First-principles data

[r2SCAN meta-GGA] zinc-blende GaAs (space group F-43m), Si on Ga's site next to a vacancy of As, charge 0 (remark: such values missed their lab check; one k-point can split like atoms by about 0.3 eV): As 3d binding-energy shift from the defect-free crystal in the initial-state approximation (average of 3 atoms 3.1 Å from the defect center) = 0.06 eV, As 3d binding-energy shift from the defect-free crystal in the initial-state approximation (average of 2 atoms 3.9 Å from the defect center) = 0.04 eV, initial-state As 3d core-level binding energy shift relative to the pristine crystal, averaged over 2 atoms at 4.1 Å from the defect center (lower value of 2 inequivalent site types at that distance) = -0.09 eV, average initial-state As 3d core-level shift (CLS, binding-energy scale) from pristine bulk for 2 atoms in the shell 4.1 Å from the defect center, higher in value of the shell's 2 environments = 0.20 eV, initial-state shift in As 3d core-electron binding energy (ΔCEBE) from its perfect-crystal value, for a single atom 5.0 Å from the defect center = 0.19 eV